Simulation summary

Task: estimate the r2SCAN+rVV10 result for HNEt2 adsorbed on Si(100)-(2×1), with one Cl on each dimer atom (0.85 intact molecules per nm²).
Answer: closest-contact distance between adsorbate N and surface Cl atoms not bonded to each other 3.23 Å